Within RPBE-D3//r2SCAN+rVV10, BH₃ on Si(100)(2×1) with a single OH and a single H on each dimer, the OH groups aligned on one side of the row (coverage 0.85 per nm², intact) (remark: not checked against measurements; counts from the monomer, though the vapour can be largely dimers) is found to have an E_ads (negative for stable adsorption) of -1.01 eV.
Within r2SCAN+rVV10, N₂H₄ on the siloxane-terminated α-quartz SiO₂(0001) surface (coverage 0.70 per nm², intact) (remark: not checked against measurements) is found to have an E_ads (negative for stable adsorption) of -0.40 eV.
MeNHNH2 adsorbed on hydroxylated α-Al2O3(0001), with 15.3 bridging OH per nm² (coverage 0.73 per nm², intact) was studied in HSE06-D3//r2SCAN+rVV10 (remark: not checked against measurements), where its E_ads (negative for stable adsorption) equals -0.77 eV.
Within RPBE-D3//r2SCAN+rVV10, Si(OEt)4 adsorbed on fluorinated monoclinic HfO2(001), with 7.6 bridging F per nm² (coverage 0.95 per nm², intact) (remark: not checked against measurements; one of several forms of this termination; the surface is metastable, as it has a lower form; at best metastable, as a reacted form is lower in r2SCAN+rVV10) is found to have an E_ads (negative for stable adsorption) of -1.26 eV.